formula; symmetry; case; theory; result
Ti2FeSi2; C2/m; double counting: fixed, kelvin: 600; r²SCAN+DMFT at 600 K with a fixed double counting; magnetic ions' share of the states at the poorer edge of the gap by DMFT, taken as 0 if there is no gap or a wide band sets it 0.00 %
Be2MgP2; P-3m1; -; r2SCAN; "shear modulus 64 GPa; Young's modulus 157 GPa"